Simulation summary

isolated slab with 6 metal-atom layers built from bulk ferroelectric Pca21 Hf0.5Zr0.5O2 in the (010) orientation, polar axis c, Hf and Zr in alternate planes, 2×1 cell, bare, doped with 2 La for Hf and 1 O vacancy per 53 Å² cell, dopants in the outermost cation layer
functional: LDA on r2SCAN+rVV10 geometries
remark: the same calculation in r2SCAN+rVV10 missed its lab check; includes a lasting rearrangement of the host; the doped film is only metastable with the dopants in the middle
relative energy of La at this site vs. the film center (negative if more stable here): -0.551 eV per La